Computed values

Formula  Symmetry  Method  Remark  Highest Γ-point phonon frequency [cm-1]
ordered Sc0.5In0.5N  Cm  PET-MAD-S 1.6+D3(BJ) (machine-learned potential)  without LO-TO splitting  637